cristobalite-like GeSe2 (I-42d, tetragonal), Pt interstitial
functional: r²SCAN+rVV10
Bader charge of the Pt atom (defect charge +2): 0.06 e
Bader charge of the Pt atom (defect charge +1): -0.04 e
Bader charge of the Pt atom (defect charge 0): -0.17 e
Bader charge of the Pt atom (defect charge -2): -0.19 e

MgZnSe2 (P-4m2), Pt on Mg's site, an ordered alloy
functional: r²SCAN+rVV10
remark: this charge state isn't settled
Bader charge of the Pt atom (defect charge +2): 0.13 e
Bader charge of the Pt atom (defect charge +1): 0.19 e